Calculated properties

formula & space group & case & method & remark & result \\
\hline
rhombohedral Bi6 Ge1 Te10 & R-3m, No. 166 & hole-type charge carriers & HSE06 + SOC & - & maximum S²σ/τ at 300 K 12 ×10¹⁰ W/(m K² s) \\
monoclinic Li1 P1 & P21/c, No. 14 & mobile electrons & r2SCAN + SOC & The undoped crystal's own electrons and holes change the coefficient by 10 μV/K or more up to 10¹⁸ per cm³ at 900 K, and the second set's often at heavier doping and lower temperature too. Those values hang on the gap, and on giving electrons and holes the same relaxation time. r2SCAN usually makes a gap too narrow. HSE06 gives these bands a gap of 1.49 eV & peak relaxation-time-normalized power factor at 600 K with S at least 100 μV K⁻¹ in absolute value 23 ×10¹⁰ W/(m K² s) \\
orthorhombic Cu2 Ge1 S2 Se2 Zn1 & Fmm2, No. 42 & hole-type charge carriers & HSE06 + SOC & - & maximum S²σ/τ at 300 K 13 ×10¹⁰ W/(m K² s); maximum S²σ/τ at 600 K 43 ×10¹⁰ W/(m K² s); maximum S²σ/τ at 900 K 74 ×10¹⁰ W/(m K² s) \\
triclinic Ba1 Bi2 F12 & P-1, No. 2 & hole-type charge carriers & r2SCAN + SOC & The holes are so heavy that they may hop rather than move in bands, which the calculation assumes & maximum S²σ/τ at 600 K 7.5 ×10¹⁰ W/(m K² s); maximum S²σ/τ at 900 K 7.1 ×10¹⁰ W/(m K² s) \\